According to PBEsol + Boltzmann transport with a constant mean free path, intermetallic Hf₂Pd (Fd3̄m) (r2SCAN structure) (remark: the same calculation in r2SCAN missed its lab check; it has a gap, or nearly one, in some functional, so may be no metal) has an apparent carrier concentration from the magnitude of the mean Hall coefficient at 295 K of 1.15 ×10²² cm⁻³ and a μH/λ at 295 K (mean free path λ in nm) of 3.17 cm²/(V s).
At the RPBE//r2SCAN+rVV10 level, the etch step (*Si)SiF3 → *SiF + SiF2(g) (SiF2 leaving; once the site has reacted with 2 HF) on Si(100) 2×1 with both atoms of every dimer bearing one H (1.18 nm² cell) (remark: r2SCAN+rVV10 missed its lab check on desorption) shows an energy of reaction with the products at infinite separation of 1.22 eV and a desorption energy of the volatile product of -0.19 eV.
At the r2SCAN level, W at the symmetric (101̄1)[12̄10] tilt GB in Ru (hcp) (substituting for Ru, 7.6 solute atoms per nm²) shows a shortest W–Ru interatomic distance of 2.61 Å, a d_min(W-W) of 2.70 Å, a Bader partial charge on the W solute of 0.73 e and a grain boundary expansion relative to the clean boundary, measured along the boundary normal of 0.10 Å.
According to LAK on r2SCAN geometries, an O atom (bonded to 4 In; 3.99 Å from the defect) at an O vacancy (charge 0; the missing O was bonded to 3 In; nearest metals In at 1.5 Å, In at 1.8 Å, In at 3.0 Å, In at 3.6 Å and In at 3.7 Å) in amorphous In₂O₃ (remark: such values missed their lab check; a learned potential made the glass) has an oxygen-17 quadrupolar coupling C_Q of -2.87 MHz.
According to HSE06 on r2SCAN geometries, a Ga atom (neighbours O at 1.82, 1.83, 1.87 and 1.97 Å; nearest metal Ga at 2.98 Å; 4.3 Å from the defect) at an O vacancy (charge +1; the missing O was bonded to 1 In and 3 Zn; nearest metals In at 1.9 Å, Zn at 2.3 Å, Zn at 2.3 Å, Zn at 2.5 Å and Ga at 3.8 Å) in low-density non-crystalline InGaZnO₄ (mass density 5.24 g/cm³) (remark: a learned potential made the glass; this form is never the stable one in HSE06) has a s-like net spin within the atom's PAW radius of 0.003 electrons, an atomic p spin population (PAW sphere) of 0.001 electrons and a d spin density integrated over the atom's PAW sphere of 0.001 electrons.
According to HISS, Ru(Al) in AlN (aluminum nitride) (net spin 0 μB at charge +1 and 1 μB at charge 0) has a ΔQ (+1/0) of 1.25 amu^½ Å and a largest shift in atomic position between the relaxed +1 and 0 charge states of 0.16 Å.
At the rev-vdW-DF2 level, Sc(MeCp)2 adsorbed on Al/Sc-terminated Al3Sc(111) shows a sum of net atomic Bader charges over the adsorbate of 0.10 e, an adsorption-induced work function change at a coverage of one adsorbate per 2.03 nm² of -0.57 eV and a highest harmonic wavenumber of the adsorbate of 3135 cm⁻¹.
At the PBEsol level, a single Rh adatom on fluorinated α-Al2O3(0001), with 15.3 bridging F per nm² (unreacted with the surface) (remark: the same calculation in r2SCAN+rVV10 missed its lab check) shows an energy required to remove the adatom from the surface to vacuum as a free atom of 0.02 eV.